Simulation summary

Within ωB97X-D3(BJ), the metathesis reaction WCl₅ + AlH₃ → WHCl₄ + AlH₂Cl in the gas phase is found to have a length of the new tungsten–hydrogen bond in the first reaction product of 1.68 Å, a Mayer bond order of the new W-H bond in the first product of 0.93, a Hirshfeld charge of W in the first product of 0.49 e, a newly formed Al–Cl bond distance in product 2 of 2.10 Å, a Mayer bond order (MBO) of the newly formed Al–Cl bond in the second product of 1.18 and a Hirshfeld (stockholder) charge on the second product's Al atom of 0.52 e.
gaseous WHBr3 was studied in PBE0-D3(BJ), where its d_W-H (central atom-ligand bond) equals 1.664 Å, its d_W-Br (central atom-ligand bond) equals 2.373 Å, its intrinsic atomic orbital charge on the central W equals 0.87 e and its net atomic charge of the central tungsten atom by Bader partitioning equals 1.64 e.
the transition state of the gas-phase insertion WH2Cp2 + SiH2 → WH(SiH3)Cp2 (singlet path) was studied in ωB97X-D3(BJ), where its length of the W-H bond being cleaved equals 2.08 Å, its Mayer bond order (MBO) of the W–H bond being broken equals 0.30, its interatomic distance R(W-Si) of the incipient bond equals 2.73 Å, its W–Si Mayer bond order (forming bond) equals 0.70, its interatomic distance R(Si-H) of the incipient bond equals 1.59 Å and its Si–H Mayer bond order (forming bond) equals 0.67.
Within ωB97X-D3(BJ), gaseous WHF3⁺ (doublet, cation of: trifluorohydridotungsten) is found to have a d(W–H) of 1.666 Å, a minimum center–ligand bond length r(W–F) of 1.783 Å, a longest center-to-ligand W–F distance of 1.804 Å, a θ_min(F–W–F) of 109 °, a largest F–W–F bond angle of 134 ° and a smallest fluorine–tungsten–hydrogen angle of 98 °.